Simulation summary

## Ti₃Se₄ in P6₃/m, #176, N_Se defect (6-fold site), substitution level 1/16
DFT-PBEsol results
ΔE_sub: 0.7 eV

## FeSn₂ (iron distannide) in Fmmm, #69, Pb_Fe defect, substitution level 1/12
DFT-r2SCAN results
ΔE_sub: 2.3 eV

## double perovskite strontium aluminum niobate, Re_Nb defect, substitution level 1/4
DFT-HSE06 results
remark: doubtful: it includes the strain energy of another functional's geometry
ΔE_sub: 5.7 eV

## Ti2ZnN in P63/mmc, Mo substituting for Ti, 1 in 16
DFT-r2SCAN results
ΔE_sub: 1.7 eV

## Ta₅VSn₂ in P4̄m2, #115, Mn_V defect, substitution level 1/4
DFT-PBEsol results
ΔE_sub: 0.2 eV

## Ca4Ir in I41/amd, Ru substituting for Ir, 1 in 6
MACE-MPA-0 (machine-learned potential) results
ΔE_sub: 1.5 eV

## body-centered cubic vanadium, Ge_V defect, substitution level 1/32
SevenNet-0 (machine-learned potential) results
ΔE_sub: -0.8 eV

## Cd₆S₅Se in R3, #146, Zn_Cd defect (site 1 of 4), substitution level 1/12
OFR2 results
remark: doubtful: it includes the strain energy of another functional's geometry
ΔE_sub: -0.2 eV

## BaSi2 in P4332, Pb substituting for Si, 1 in 32
DFT-PBEsol results
ΔE_sub: 0.6 eV

## CdTe (cadmium telluride), W_Cd defect, substitution level 1/16
PET-OMat-S+D3(BJ) (machine-learned potential) results
ΔE_sub: 4.2 eV

## TaNbW2 in F-43m, Zr substituting for Nb, 1 in 8
DFT-r2SCAN results
ΔE_sub: 0.7 eV

## Sr₂Au₃AgGa₄ in C222, #21, Cu_Au defect (5-fold site), substitution level 1/9
DFT-PBEsol results
ΔE_sub: 0.8 eV

## ordered Sn₀.₄Si₀.₆ in Cm, #8, In_Sn defect (site 1 of 4), substitution level 1/12
DFT-HSE06 results
remark: doubtful: it includes the strain energy of another functional's geometry
ΔE_sub: 0.4 eV

## ordered Hf₀.₈₇₅Ti₀.₁₂₅C in R3̄m, #166, W_Hf defect (site 2 of 4), substitution level 1/21
DFT-PBEsol results
ΔE_sub: 1.6 eV

## SrCaPb in Pnma, #62, Sn_Pb defect, substitution level 1/8
r²SCAN+rVV10 results
remark: doubtful: it includes the strain energy of another functional's geometry
ΔE_sub: -0.2 eV

## wolframite nickel tungstate, Bi_Ni defect, substitution level 1/4
r²SCAN+rVV10 results
remark: not the ground state
ΔE_sub: 2.0 eV